Computed values

Compound, Symmetry, System, Method, Remark, "Relaxation energy (charge +1, from the geometry of charge 0) [eV]"
zinc-blende ZnS, F-43m, "interstitial H, net spin 0 μB at charge +1 and 1 μB at charge 0", HISS, a lower electronic state was found; one charge is never the lowest (negative U); such values missed their lab check, 3.56